free pair of neutral potassium and cobalt atoms, pair energy minus the sum of the isolated-atom energies, lowest state found
functional: scalar-relativistic r2SCAN
remark: not checked against measurements; r2SCAN's free Co atom has a configuration that isn't the lowest in CCSD(T)
interaction energy at a separation of 1.4 Å: 9.319 eV
interaction energy at a separation of 1.5 Å: 5.897 eV
interaction energy at a separation of 1.6 Å: 3.497 eV
interaction energy at a separation of 1.8 Å: 1.113 eV
interaction energy at a separation of 2 Å: 0.054 eV
interaction energy at a separation of 2.2 Å: -0.602 eV

free pair of neutral lutetium and iridium atoms, pair energy minus the sum of the isolated-atom energies, lowest state found
functional: scalar-relativistic MP2
remark: not checked against measurements; lacks spin-orbit coupling, which matters here; less sure, as one determinant describes the pair poorly; far from CCSD(T), as second order isn't enough
interaction energy at a separation of 1.5 Å: 15.34 eV

free pair of neutral osmium and lead atoms, pair energy minus the sum of the isolated-atom energies, lowest state found
functional: scalar-relativistic LDA
remark: not checked against measurements
interaction energy at a separation of 0.45 Å: 8123.0 eV
interaction energy at a separation of 0.5 Å: 5632.0 eV
interaction energy at a separation of 0.6 Å: 2922.7 eV
interaction energy at a separation of 0.7 Å: 1633.1 eV
interaction energy at a separation of 0.8 Å: 952.6 eV
interaction energy at a separation of 0.9 Å: 575.0 eV

free pair of neutral rubidium and rhenium atoms, pair energy minus the sum of the isolated-atom energies, lowest state found
functional: scalar-relativistic MP2
remark: not checked against measurements; lacks spin-orbit coupling, which matters here
interaction energy at a separation of 1.8 Å: 7.943 eV
interaction energy at a separation of 2.2 Å: 2.387 eV
interaction energy at a separation of 2.4 Å: 1.483 eV